Compound & System & Theory & Remark & Energy of the heaped or upright form less the flat-lying form [eV] \\
\hline
2-atom Au cluster on the Cu(111) surface & adsorbed without reacting with the surface & RPBE & the same calculation in r2SCAN+rVV10 missed its lab check & 0.99 \\
Au_4 on Si(111) terminated with 1 ML CH3, counted as one CH3 per top Si atom & adsorbed without reacting with the surface & r²SCAN+rVV10 & this method missed its lab check; may include a change of the surface itself; the flat form may be barely stable, or a saddle & -0.47 \\
a 4-atom W cluster on bare tetragonal W2N(001), of the β-Mo2N type & unreacted with the surface & DFT (PBEsol) & the same calculation in r2SCAN+rVV10 missed its lab check; rests on an intact structure that is metastable against reacting with the surface; the surface is metastable, as it has a lower form & 1.43 \\
Ru_3 on α-cristobalite SiO2(101) with 4.9 F/nm² & adsorbed without reacting with the surface & r²SCAN+rVV10 & this method missed its lab check; rests on an intact structure that is metastable against reacting with the surface & -0.14 \\
a 6-atom Al cluster on Pt(111) & unreacted with the surface & r²SCAN+rVV10 & this method missed its lab check; rests on an intact structure that is metastable against reacting with the surface & 1.84 \\
Mo_3 cluster on monolayer MoS2 & adsorbed without reacting with the surface & r²SCAN+rVV10 & this method missed its lab check; the flat form isn't level & 0.32 \\
cluster of 3 In atoms on the bare AlN(10-10) surface & adsorbed without reacting with the surface & DFT (PBEsol) & the same calculation in r2SCAN+rVV10 missed its lab check & 0.96 \\
cluster of 4 Pd atoms on the bare TiN(100) surface & adsorbed without reacting with the surface & r²SCAN+rVV10 & this method missed its lab check & -0.26 \\
Pt_4 cluster on the clean Ta-terminated θ-TaN(0001) surface & adsorbed without reacting with the surface & RPBE & the same calculation in r2SCAN+rVV10 missed its lab check & 2.25 \\
6-atom Al cluster on the Ti(0001) surface & adsorbed without reacting with the surface & DFT (PBEsol) & the same calculation in r2SCAN+rVV10 missed its lab check; a larger cell may hold a lower, longer shape; rests on an intact structure that is metastable against reacting with the surface; the program warned about an electronic state; the slab's magnetism may be an artefact & 0.44 \\
Al_2/α-Al2O3(0001) (clean surface) & adsorbed without reacting with the surface & DFT (PBEsol) & the same calculation in r2SCAN+rVV10 missed its lab check & -0.14 \\
cluster of 4 Ag atoms on the bare GaAs(110) surface & adsorbed without reacting with the surface & r²SCAN+rVV10 & this method missed its lab check; the flat form isn't level & 1.19 \\
cluster of 4 Cu atoms on the bare monoclinic HfO2(-111) surface & adsorbed without reacting with the surface & DFT (PBEsol) & the same calculation in r2SCAN+rVV10 missed its lab check & 0.29 \\
6-atom platinum cluster on oxygen-covered Ru(0001) (1/4 monolayer, hcp hollows, 2×2) & adsorbed without reacting with the surface & r²SCAN+rVV10 & this method missed its lab check; a larger cell may hold a lower, longer shape; rests on an intact structure that is metastable against reacting with the surface; the program warned about an electronic state; the slab's magnetism may be an artefact & 0.60 \\
Mo_5 cluster on monolayer MoTe2 & adsorbed without reacting with the surface & rev-vdW-DF2 & the same calculation in r2SCAN+rVV10 missed its lab check; the flat form isn't level & -1.40 \\
cluster of 5 Pd atoms on the clean β-Mo2N(001) surface & adsorbed without reacting with the surface & RPBE & the same calculation in r2SCAN+rVV10 missed its lab check & 1.95 \\
Ta_5 cluster on monolayer WS2 & adsorbed without reacting with the surface & rev-vdW-DF2 & the same calculation in r2SCAN+rVV10 missed its lab check; the flat form isn't level & -2.04 \\
Au_4 cluster on the clean wurtzite ZnO(10-10) surface & adsorbed without reacting with the surface & rev-vdW-DF2 & the same calculation in r2SCAN+rVV10 missed its lab check; a larger cell may hold a lower, longer shape & 0.08 \\
4-atom Ti cluster on the Mo(110) surface & adsorbed without reacting with the surface & r²SCAN+rVV10 & this method missed its lab check & 2.89 \\
3-atom Ti cluster on single-layer hexagonal BN & adsorbed without reacting with the surface & DFT (PBEsol) & the same calculation in r2SCAN+rVV10 missed its lab check & 1.60 \\
cluster of 5 Al atoms on the bare GaN(10-10) surface & adsorbed without reacting with the surface & DFT (PBEsol) & the same calculation in r2SCAN+rVV10 missed its lab check & 0.82 \\
W_4/α-MoO3(010) (clean surface) & adsorbed without reacting with the surface & DFT (PBEsol) & the same calculation in r2SCAN+rVV10 missed its lab check; an atom lies within the surface; a larger cell may hold a lower, longer shape; rests on an intact structure that is metastable against reacting with the surface; the flat form isn't level & -0.63 \\
a 5-atom Ru cluster on monolayer WSe2 & unreacted with the surface & DFT (PBEsol) & the same calculation in r2SCAN+rVV10 missed its lab check & -1.89 \\
a 4-atom Cu cluster on Ge(100)-(2×1), with one H on each dimer atom & unreacted with the surface & DFT (PBEsol) & the same calculation in r2SCAN+rVV10 missed its lab check; may include a change of the surface itself; an atom lies within the surface; rests on an intact structure that is metastable against reacting with the surface; the flat form isn't level & 0.10 \\